Computed values

otherwise clean pseudomorphic Si0.5Ge0.5(001)-2×1 on Si (−2.0% in-plane strain), reaction SiCl2* → SiCl* + Cl* (decomposition of an adsorbed fragment; the group's Cl moves to a surface Ge atom that is bonded to its site) bridging neighbouring atoms of two dimers in one row (Si and Si), 2.36 nm² cell
functional: r2SCAN+rVV10
remark: not checked against measurements; one random arrangement of the alloy; the reference surface relaxed to a lower form
energy of reaction: 0.17 eV

elementary step Rh(CO)* + * → Rh* + CO* on Rh(111)
functional: optB88-vdW//rev-vdW-DF2
remark: this method puts whole depositions too far uphill
reaction energy at infinite separation of the adsorbed species: 0.18 eV